Calculated properties

compound & symmetry & method & DOS near E$_{F}$ (about ±0.4 eV) [states/eV per atom] \\
\hline
Li6Pb5Al & P3m1 & PBEsol & 0.324 \\